[r²SCAN] ZrRh2Zn [Fm-3m]: Zr 4d PDOS per atom integrated over occupied states = 3.0, normalized first moment of the occupied Zr 4d projected density of states about EF = -3.27 eV, Rh 4d PDOS per atom integrated over occupied states = 8.5, normalized first moment of the occupied Rh 4d projected density of states about EF = -3.00 eV, Zn 3d PDOS per atom integrated over occupied states = 10, normalized first moment of the occupied Zn 3d projected density of states about EF = -7.29 eV
[r²SCAN] Tl2Ta2O7 [Fd-3m]: O 2p PDOS per atom integrated over occupied states = 4.9, normalized first moment of the occupied O 2p projected density of states about EF = -4.50 eV
[r²SCAN] PdIn8Sn2 [C2/m]: Pd 4d PDOS per atom integrated over occupied states = 9.3, normalized first moment of the occupied Pd 4d projected density of states about EF = -3.47 eV, In 5s PDOS per atom integrated over occupied states = 1.3, normalized first moment of the occupied In 5s projected density of states about EF = -4.94 eV, In 5p PDOS per atom integrated over occupied states = 1.7, normalized first moment of the occupied In 5p projected density of states about EF = -3.53 eV
[r²SCAN] Ba2Sr8Ir [C2/m]: Ba 5p PDOS per atom integrated over occupied states = 6.0, normalized first moment of the occupied Ba 5p projected density of states about EF = -14.30 eV, Ir 5d PDOS per atom integrated over occupied states = 8.9, normalized first moment of the occupied Ir 5d projected density of states about EF = -2.04 eV